DFT results

amorphous InGaZnO4 of low density (5.24 g/cm³), Zn atom (bonded to 4 O; 2.59 Å from the defect) at interstitial H (charge +1; as a hydroxyl; nearest metals In at 2.6 Å, Zn at 2.6 Å, Ga at 2.7 Å, In at 2.8 Å and Zn at 2.8 Å) by DFT-r2SCAN (remark: such values missed their lab check; a learned potential made the glass) -> ⁶⁷Zn quadrupolar coupling constant C_Q 28.8 MHz, electric field gradient asymmetry parameter 0.24
amorphous 1:3:6 indium-gallium-zinc oxide, Zn atom (bonded to 4 O at 1.94 to 2.06 Å), defect-free, quenched sample 2 by HSE06 on r2SCAN geometries (remark: such values missed their lab check; a learned potential made the glass) -> ⁶⁷Zn quadrupolar coupling constant C_Q 30.5 MHz
amorphous In-Ga-Zn oxide (In:Ga:Zn = 1:1:4), Zn atom (bonded to 4 O; 3.70 Å from the defect) at an O vacancy (charge 0; the missing O was bonded to 4 Zn; nearest metals Zn at 1.5 Å, Zn at 1.8 Å, Zn at 1.9 Å, Zn at 3.2 Å and Zn at 3.3 Å) by DFT-r2SCAN (remark: such values missed their lab check; a learned potential made the glass; the sign means little, as η is near 1) -> ⁶⁷Zn quadrupolar coupling constant C_Q -13.8 MHz, electric field gradient asymmetry parameter 0.91